DFT results

Task: estimate the RPBE//rev-vdW-DF2 result for RuCl4 on Ru(0001) with 23.6 preadsorbed B atoms per nm² (supercell area of 1.02 nm²) (remark: the same calculation in rev-vdW-DF2 missed its lab check on clean surfaces; the surface itself rearranges; a bond is so stretched that an adsorbate may be little more than its pieces; an adsorbed state may be short-lived; the layer has a lower arrangement that the search missed; the search may have missed a lower arrangement of the layer).
Answer: adsorption energy E_ads (negative = bound) -2.76 eV

Task: estimate the r2SCAN+rVV10 result for one Si atom on free-standing monolayer h-BN with a four-atom hole (one N and its three neighbours) (remark: barely checked against measurements).
Answer: adsorption energy E_ads at the most favourable site (referenced to the free atom, positive means bound) 9.29 eV and deepest-site energy referenced to an adatom on the defect-free sheet -8.55 eV

Task: estimate the r2SCAN meta-GGA result for Zr on Al's site next to interstitial H in wurtzite AlN [P63mc] (charge -1, Cs symmetry, local vibrational mode: the highest of 3, mainly a stretch of Zr-H).
Answer: proportion of the vibrational mode's kinetic energy localised on the hydrogen of the defect 0.99 and angle between the c axis and the displacement of the defect H atom 78 deg

Q: What does HSE06 on r2SCAN geometries give for an In atom (bonded to 5 O; 2.83 Å from the defect) at an O vacancy holding one H (charge +1; as H on metal; the missing O was bonded to 3 In; nearest metals In at 1.9 Å, In at 2.0 Å, In at 2.1 Å, Zn at 3.5 Å and In at 3.5 Å) in indium zinc oxide (amorphous, 5 In per 1 Zn) (remark: such values missed their lab check, which had only other elements; a learned potential made the glass)?
A: The QCC C_Q for In-115 is -196 MHz.

Q: What does r2SCAN meta-GGA give for a free-standing 0.59 nm diameter [100] nanowire of AlOs [Pm-3m] (6 atoms per unit cell, composition Al3Os3) (remark: magnetic here, unlike the bulk, perhaps spuriously)?
A: The average change in bond distances from the unrelaxed bulk cut to the optimized geometry is -0.7 % and the largest center-to-center distance between atoms across the nanowire is 4.5 Å.

Q: What does HSE06-D3//r2SCAN+rVV10 give for InMe3 adsorbed on bare Ge(111), with adatoms and rest atoms (2×2) (coverage 0.60 per nm², reacted: split into InC2H6 (on Ge) and CH3 (on Ge), 1 In-C bond opened) (remark: the same calculation in r2SCAN+rVV10 missed its lab check; other products may be lower)?
A: The reactive adsorption energy from the gas (negative if exothermic) is -2.34 eV.

Task: estimate the harmonic transition-state theory on rev-vdW-DF2 result for the Si2H6* → 2 SiH3* reaction on silicon-terminated tetragonal MoSi2(112) precovered with 19.4 molybdenum atoms per nm² (supercell area of 1.24 nm²) (remark: this method missed its lab check on clean surfaces' barriers; the surface itself rearranges; an adsorbed state may be short-lived; the layer rearranges into a lower form than its reference; the path may rise further; only an estimate, as no saddle converged; further bonds break past the saddle).
Answer: common logarithm of the rate constant of the back reaction in s⁻¹ per site, at 300 °C and unit coverages -6.3

Task: estimate the HSE06 hybrid DFT result for a complex of the H interstitial and substitutional N on the O site in cubic Y2O3 [Ia-3] (charge +1, spin 1/2, about C1 symmetry, nucleus: O with 4 Y at 2.17 to 2.35 Å, 4.6 Å from the atom with the most spin) (remark: this charge is never the stable one).
Answer: oxygen-17 hyperfine interaction tensor eigenvalue closest to zero -0.21 MHz, ¹⁷O HFC principal value Aii (second largest in magnitude) -0.30 MHz, ¹⁷O A-tensor eigenvalue of largest magnitude -6.44 MHz and core contribution to the ¹⁷O Fermi contact term 1.68 MHz